Computed values

| Crystal | Space group | Method | Remark | Volume [Å³ per atom] |
|---|---|---|---|---|
| tetragonal BrO4Sb2Yb | P4/mmm | SevenNet-0 (machine-learned potential) | - | 16.2 |
| K2LiAg3V2O8 | P-4 | r²SCAN | doubtful: it relaxed to a cell whose proportions differ from the given one's by over 8% | 14.6 |
| hexagonal GaMgZn | P-6m2 | PET-OMat-S (machine-learned potential) | - | 18.1 |
| monoclinic ordered MoSe0.5Te1.5 | Cm | rVV10 | - | 25.3 |
| tetragonal Ge2HfSe8Ti | I-4 | r²SCAN | - | 22.2 |
| monoclinic AgAuInPd2 | Cm | r²SCAN | - | 17.4 |
| monoclinic S3Sc5SeSi | Cm | PET-MAD-S 1.6 (machine-learned potential) | - | 18.9 |
| rhombohedral LaO6ScSnSr | R3 | MACE-MPA-0 (machine-learned potential) | - | 13.7 |
| orthorhombic ordered InSe0.5S0.5 | Pmn21 | PBEsol | doubtful: it relaxed to a cell whose proportions differ from the given one's by over 8% | 24.4 |
| orthorhombic CoGeV | Pnma | r2SCAN+rVV10 | - | 12.5 |
| Cs3TaS2Se2 | Fmm2 | MACE-MPA-0 (machine-learned potential) | - | 39.8 |
| V3WCo4Ge4 | Pm | HSE06 | - | 12.5 |